tetragonal LaAuGa3 (space group I4mm)
functional: r2SCAN meta-GGA
formation energy: -0.7 eV per atom